r2SCAN+D3(BJ) run on SnGeSi2O8 in #1 (remark: doubtful: it includes the strain energy of another functional's geometry) finished: SnSiO4–GeSiO4 mixing energy (P21 endmembers as reference) = 10.50 meV atom⁻¹
PBEsol0 run on ZnSiN2 in P3m1, under -0.75% of biaxial strain in the (0001) plane (on the ordered crystal's own axes) finished: calculated widest gap in the density of states around E_F = 2.800 eV, calculated electronic gap between occupied and empty levels = 2.800 eV
PET-OMat-S (machine-learned potential) run on Na3Li3ZnGa2 in #8 (remark: doubtful) finished: formation energy = -0.05 eV atom⁻¹
GGA-PBE run on TiRuSi in #62 finished: unit-cell edge length a = 6.098 Å, lattice parameter b = 3.955 Å, unit-cell parameter c = 7.263 Å, mass per unit volume = 6.712 g/cm³, average distance from each atom to its closest neighbor = 2.502 Å, smallest interatomic separation = 2.399 Å
GGA-PBEsol run on Rb3NaF4 in #221 finished: average ε_∞ = 2.092, directionally averaged long-wavelength refractive index = 1.446, linear birefringence (e-ray index minus o-ray index) = 0.000
rev-vdW-DF2 run on Zr6FeTe2 in P31m, Br substituting for Te, 1 in 6 (remark: doubtful: it includes the strain energy of another functional's geometry) finished: energy of substitution = 1.07 eV
r²SCAN run on GeSi11 in #8, neutral vacant silicon site (site 1 of 11), 36-atom cell finished: average outward movement of the atoms coordinating the defect site = -0.078 Å, largest displacement of a host atom = 0.111 Å
GGA-PBEsol run on HfZr3O8 in #111, neutral hafnium-on-zirconium antisite defect (site 2 of 2), 24-atom cell finished: calculated widest gap in the density of states around E_F = 4.189 eV, calculated electronic gap between occupied and empty levels = 4.189 eV